| crystal | space group | method | plasma frequency [eV] | rms Fermi velocity ⟨v_F²⟩^(1/2) [×10⁵ m/s] | product of electrical resistivity ρ and carrier mean free path λ [×10⁻¹⁶ Ω m²] | min. plasma freq. [eV] | max. plasma freq. [eV] | product of bulk resistivity and mean free path (ρ$_{0λ}$) along the optimal axis [×10⁻¹⁶ Ω m²] |
|---|---|---|---|---|---|---|---|---|
| ordered Hf$_{0.25}$Zr$_{0.5}$Ti$_{0.25}$N | #10 | r²SCAN | 7.35 | 8.03 | 7.55 | 7.05 | 7.50 | 7.30 |